When a neutral O vacancy (site 2 of 2) in HfZrGe2O8 (space group C2) (24-atom cell, from the pure elements) is calculated with DFT (PBEsol) (remark: doubtful: it relaxed to a cell whose proportions differ from the given one's by over 8%), the formation energy E_f is 4.1 eV. When the (111) surface of vacancy-ordered double perovskite Rb2WCl6 (space group Fm-3m) (11.4 Å film) is calculated with DFT (PBEsol), the work function is 4.0 eV. We ran vdW-DF-C09 on the neutral C vacancy (VC) (site 5 of 5) in ordered W₀.₈Mo₀.₂C (space group Cm) (30-atom supercell) and found that its DOS within ~0.4 eV of E_F is 0.253 states/eV per atom. We ran DFT (PBEsol) on HfGe5N8 (space group I-4) and found that its a-axis length is 6.957 Å and its unit-cell edge length c is 6.907 Å. We ran DFT (PBEsol) on a Te substitutional on As (TeAs) in Ga₂NAs (space group R3m) (25% Te doping) and found that its DOS within ~0.4 eV of E_F is 0.169 states/eV per atom. When the (110) surface of RhCo4 (space group I4/m) (4.0 Å film) is calculated with PET-OMat-S (machine-learned potential), the surface energy per unit area is 2.6 J m⁻². We ran MACE-MPA-0+D3(BJ) (machine-learned potential) on ordered In₀.₇₅Al₀.₂₅Se (space group P3m1) and found that its V/N is 29 Å^3/atom. When the (11-20) surface of GaAl3N3P (space group P3m1) (6.6 Å film) is calculated with DFT (PBE), the surface energy per unit area is 0.9 J m⁻². When a sheet of As2Se3 is calculated with PBE+D3(BJ), the ionization potential (IP) is 4.9 eV. We ran PET-OMat-S (machine-learned potential) on TaNbAsP (space group Imm2) and found that its V/N is 17 Å^3/atom. When the neutral Ga vacancy (VGa) in cubic spinel ZnGa₂O₄ (28-atom supercell) is calculated with DFT-LDA, the theoretical largest eigenvalue gap in the neighborhood of the Fermi level is 2.074 eV and the theoretical energy gap between occupied and unoccupied states is 0.000 eV. We ran rev-vdW-DF2 on the AuZn(101̄0) surface (space group P6₃/mmc) (d_slab = 6.8 Å) and found that its work function is 4.4 eV.